Computed values

With HSE06 hybrid DFT, we obtain for Hf3ZrO2S2 (space group P3m1) an average DOS within approximately ±0.2 eV of the Fermi level of 0.254 states/eV per atom. Calculations on orthorhombic Pt2B (space group Pnnm) with SCAN+rVV10 yield an average DOS within approximately ±0.2 eV of the Fermi level of 0.310 states/eV per atom. Calculations on trigonal Ni3AuSn2 (space group P-3m1) with DFT (PBEsol) yield an average DOS within approximately ±0.2 eV of the Fermi level of 0.411 states/eV per atom, a GH of 39.38 GPa, a Young's modulus (Voigt–Reuss–Hill average) of 109.1 GPa, a C11 of 238.5 GPa, a C12 of 150.6 GPa and a C13 of 103.4 GPa. With r2SCAN meta-GGA, we obtain for hexagonal lutetium monoxide (space group P63/mmc) an average DOS within approximately ±0.2 eV of the Fermi level of 0.286 states/eV per atom, a mean Fermi velocity ⟨vF⟩ of 4.425 10⁵ m/s, an isotropically averaged Drude plasma energy of 5.069 eV, an in-plane Drude plasma frequency of 3.801 eV, a Drude ħω_p (c-axis component) of 6.942 eV and a direction-averaged ρλ of 12.60 10⁻¹⁶ Ω m². Calculations on Sr2N2Cl (space group C2/c) (-3% biaxial strain in the (001) plane) with r2SCAN meta-GGA yield an average DOS within approximately ±0.2 eV of the Fermi level of 0.422 states/eV per atom, a strain energy per atom of 11.41 meV/atom and an average in-plane stress (σxx + σyy)/2 (tensile > 0) of -3.345 GPa. With r2SCAN-L, we obtain for cubic VGe (space group P213) an average DOS within approximately ±0.2 eV of the Fermi level of 0.532 states/eV per atom. With HSE06+D3(BJ), we obtain for W2P3 (space group P63/mmc) an average DOS within approximately ±0.2 eV of the Fermi level of 0.470 states/eV per atom. Calculations on monoclinic TaW2Ru (space group C2/m) with DFT-LDA yield an average DOS within approximately ±0.2 eV of the Fermi level of 0.756 states/eV per atom and a mean Fermi velocity ⟨vF⟩ of 4.784 10⁵ m/s. With DFT (PBEsol), we obtain for rhombohedral Cd2STe (space group R-3m) an average DOS within approximately ±0.2 eV of the Fermi level of 0.266 states/eV per atom. With HSE06+D3(BJ), we obtain for 1T-TaSe2 (space group P-3m1) (+2% uniaxial strain along [1-100]) an average DOS within approximately ±0.2 eV of the Fermi level of 0.395 states/eV per atom, a mean Fermi velocity ⟨vF⟩ of 6.796 10⁵ m/s, a strain energy per atom of 4.077 meV/atom and a uniaxial tensile stress (negative in compression) of 3.221 GPa. With MVS, we obtain for TiAl3-type Pd3In (space group I4/mmm) (+0.75% uniaxial strain along [110]) an average DOS within approximately ±0.2 eV of the Fermi level of 0.349 states/eV per atom and a mean Fermi velocity ⟨vF⟩ of 7.514 10⁵ m/s. Calculations on tetragonal PdCuSbO (space group P4/nmm) (on the lattice of PdCuAsO) with HSE06 hybrid DFT yield an average DOS within approximately ±0.2 eV of the Fermi level of 0.299 states/eV per atom.